Crystal; Space group; System; Functional; Remark; Result
ordered Cs4.5K1.5MnW2O12; P-1; -; r2SCAN+U; -; "energy to give off O2 0.85 eV per molecule; mass that the first step gives off as O2 0.9 %"
K24Ir8O33; Fmm2; species: O2, start: crystal; r2SCANh; the crystal is unstable; energy to give off O2 0.38 eV per molecule